Calculated properties

Compound	Symmetry	Case	measured	Method	Remark	Electron affinity [eV]
Ga<sub>2</sub>TeSe	R3m	2D sheet, 3-layer-thick film	-	DFT-LDA	doubtful	4.24
SnSiO<sub>4</sub>	C222<sub>1</sub>	(1 1 0) face, 15.3-Å-thick slab	-	HSE06@PBE	-	5.20
Sb2SeTe2	R3m	sheet, 2 layers	-	PBE+D3	doubtful	4.66
ScB<sub>2</sub>N<sub>3</sub>	C2/m	(1 1 0) face, 7.6-Å-thick slab	-	DFT (PBEsol)	-	2.85
Cd4As2S	P3m1	(11-20) surface, 4.4 Å film	-	DFT (PBE)	-	3.25
CdZnSeTe	R3m	(11-20) surface, 19.7 Å film	-	DFT (PBE)	-	4.38
InGaAlAs3	P3m1	(11-20) surface, 6.2 Å film	-	PBE+D3(BJ)	-	4.62
Bi<sub>4</sub>Sb<sub>2</sub>Te<sub>3</sub>S<sub>6</sub>	-	2D sheet	-	BLYP	-	4.53
InGaP2	P3m1	(11-20) surface, 6.0 Å film	-	DFT-LDA	-	4.73
Pb<sub>2</sub>SeTe	Pmc2<sub>1</sub>	(0 1 0) face, 7.5-Å-thick slab	-	DFT (PBE)	-	2.65
HZO	I4<sub>1</sub>/a	(1 1 0) face, 7.1-Å-thick slab	-	vdW-DF-C09	-	2.37
Al<sub>2</sub>SeS	Pmn2<sub>1</sub>	(1 0 0) face, 7.5-Å-thick slab	-	DFT-LDA	-	4.65
Ge<sub>2</sub>SeTe	Cm	(0 1 0) face, 10.1-Å-thick slab	-	r2SCAN meta-GGA	-	4.11
orthorhombic cesium lead bromide	-	(0 1 0) face, 9.1-Å-thick slab	-	DFT-LDA	-	2.77
3R-WS2	R3m	sheet, 2 layers	-	DFT (PBE)	doubtful	3.83
zinc-blende cadmium telluride	-	(1 1 0) face, 9.2-Å-thick slab	CdTe (cubic, F-43m): electron affinity 4.28 eV	HSE06@PBE	-	3.50
In<sub>3</sub>PAsSb	Imm2	(0 1 0) face, 4.4-Å-thick slab	-	r2SCAN meta-GGA	-	3.69
AlBNP	P3m1	(11-20) face, 9.5-Å-thick slab	-	DFT (PBE)	-	3.44
YScN<sub>2</sub>	P4/mmm	(1 1 0) face, 7.0-Å-thick slab	-	HSE06 hybrid DFT	-	2.56
MoSeTe	R3m	2D sheet, 1L	-	rVV10	doubtful	4.28
CdHgS<sub>2</sub>	Pca2<sub>1</sub>	(1 0 0) face, 3.6-Å-thick slab	-	DFT-LDA	-	4.33
gray tin (tin)	-	(0 0 1) face, hydrogen-terminated film, 8.2 Å thick	-	DFT-LDA	-	4.10
InGaSe2	R3m	sheet, 1 layer	-	PBE+D3(BJ)	doubtful	4.48
baddeleyite-type TiO2	P21/c	(010) surface, 7.3 Å film	TiO2 (phase not stated): electron affinity 4.1 eV	RPBE	-	3.41
cadmium chloride	R-3m	2D sheet, 1L	-	PBE+D3(BJ)	-	4.06
Mg<sub>5</sub>ZnO<sub>6</sub>	Cmmm	(0 1 0) face, 6.3-Å-thick slab	-	DFT-LDA	-	2.05
lithium aluminum disulfide	R3m	(11-20) face, 9.5-Å-thick slab	-	DFT (PBE)	-	3.80
GeSb<sub>2</sub>S<sub>2</sub>Te<sub>2</sub>	R3m	2D sheet, 1L	-	DFT-LDA	doubtful	5.60
thenardite (sodium sulfate)	Fddd	(0 0 1) face, 15.4-Å-thick slab	-	SCAN	-	1.83
GaSb	-	(110) film, about 9 Å thick	-	r2SCAN meta-GGA	-	4.04
ZnSnO3	C2/m	(100) surface, 12.6 Å film	-	DFT (PBE)	-	5.49
Sb<sub>4</sub>S<sub>3</sub>Te<sub>3</sub>	C2/m	(0 1 0) face, 8.1-Å-thick slab	-	revPBE	-	3.72